Calculated properties

Within PET-OMAD-S+D3(BJ) (machine-learned potential), HfS4Sn (space group P-3m1, No. 164) (+1.5% biaxial strain in the (0001) plane, other dimensions held) is found to have an energy relative to the unstrained cell of 4.870 meV/atom and a mean in-plane stress, positive in tension of 2.453 GPa.
Within GFN1-xTB (tight binding), wurtzite BP (+0.5% biaxial strain in the (10-10) plane) is found to have an energy relative to the unstrained cell of 0.762 meV/atom and a mean in-plane stress, positive in tension of 2.024 GPa.